Computed values

PBE0-D3(BJ) predicts that the gas-phase reaction [Ta(OH)5]2 → 2 Ta(OH)5 (remark: not checked against measurements) has a dissociation enthalpy ΔH at 298 K of 136.2 kJ/mol and a reaction entropy at a temperature of 298 K and a pressure of 1 bar of 240 J/(mol K). DFT-r2SCAN gives an In atom (bonded to 6 O; 3.07 Å from the defect) at interstitial H (charge -1; as H on metal; nearest metals Zn at 1.6 Å, Zn at 1.9 Å, Zn at 2.8 Å, Zn at 3.0 Å and In at 3.1 Å) in a-In–Ga–Zn–O with cation ratio In:Ga:Zn = 2:1:3 (remark: not checked against measurements; a learned potential made the glass; the structure isn't a minimum in HSE06; usually not the lowest form at this charge; without the cell's charged background, about 0.2 eV higher per unit of positive charge; with the core hole its sign may differ) an In 1s binding energy shift without final-state effects, relative to the In average in the defect-free film of 0.47 eV and a defect-induced initial-state shift in the In 1s binding energy of the same atom of 0.05 eV.